Crystal	Case	Functional	min. Sr bond length (most stable DW site) [Å]	AIM charge of Sr (Bader partitioning) at its optimal site at the domain wall [e]	Minimum Sr bond length in the lower-energy domain [Å]	Bader charge on Sr in the energetically favoured domain [e]
strontium substituted on the zirconium site at the 180° domain wall on (010) in ferroelectric Pca2_1 ZrO2	with the tetragonal pattern kept and the polar layers in register, charge -2, defect at (0, 0, 0) of the non-polar parent's cell, one defect per 54 Å² of wall	r2SCAN+rVV10	2.32	1.58	2.28	1.59
Sr on the Hf sublattice paired with a missing O atom at the 180° ferroelectric domain wall on (010) in polar orthorhombic (Pca2₁) HfO2	with the tetragonal pattern reversed and the polar layers in register, which is locally Pbca, charge 0, defect at (0, 0, 0) and (0.25, -0.25, 0.25) of the non-polar parent's cell, 3-fold O site, one defect per 53 Å² of wall	r2SCAN+rVV10	2.24	1.57	2.23	1.57
Sr substituting for Pb at the head-to-tail 90° (101) domain wall in tetragonal PbTiO3	charge 0, defect at (0, 0, 0) of the non-polar parent's cell, one defect per 89 Å² of wall	r2SCAN+rVV10	2.61	1.64	2.60	1.64